DFT results

Task: estimate the DFT (r2SCAN) result for NbWGeSi3 [Cm].
Answer: λ 0.246 and electronic mean free path at room temperature 12.23 nm